HSE06 gives Sr6S5Se [C2/m] a shortest bond length from Se to its first coordination sphere of 3.082 Å and a longest Se bond length in the first coordination shell of 3.087 Å.

r2SCAN predicts that Ca4 Cd1 Se6 Sr1 [C2/m] has a shortest bond length from Se to its first coordination sphere of 2.819 Å and a longest Se bond length in the first coordination shell of 3.098 Å.

PBEsol predicts that Sn3GeSe4 [Cm] has a shortest bond length from Se to its first coordination sphere of 2.560 Å and a longest Se bond length in the first coordination shell of 3.069 Å.

HSE06+D3 gives Cl1 Sb1 Se1 [C2/m] a shortest bond length from Se to its first coordination sphere of 2.600 Å and a longest Se bond length in the first coordination shell of 2.765 Å.

r2SCAN predicts that Mg2 S3 Se1 Zn2 [Pm] has a shortest bond length from Se to its first coordination sphere of 2.445 Å and a longest Se bond length in the first coordination shell of 2.556 Å.

r²SCAN+rVV10 gives Ir2 S1 Se5 Zr1 [Cm] a shortest bond length from Se to its first coordination sphere of 2.492 Å and a longest Se bond length in the first coordination shell of 2.681 Å.

r²SCAN+D3(BJ) gives Mo2 S2 Se4 W1 [Cm] a shortest bond length from Se to its first coordination sphere of 2.517 Å and a longest Se bond length in the first coordination shell of 2.537 Å.

PBEsol gives Ba2 Pb1 S1 Se3 Sn1 [Pm] (uniaxial strain ε = -1% along [001]) (remark: doubtful) a shortest bond length from Se to its first coordination sphere of 2.931 Å.

r2SCAN gives Cs4 Pt2 S2 Se1 Te1 [Cm] a shortest bond length from Se to its first coordination sphere of 2.492 Å and a longest Se bond length in the first coordination shell of 2.497 Å.

HSE06+D3 gives In1 Se1 [C2/m] a shortest bond length from Se to its first coordination sphere of 2.664 Å and a longest Se bond length in the first coordination shell of 2.674 Å.

HSE06 predicts that Li2HgSnSeTe3 [Cm] has a shortest bond length from Se to its first coordination sphere of 2.526 Å and a longest Se bond length in the first coordination shell of 2.761 Å.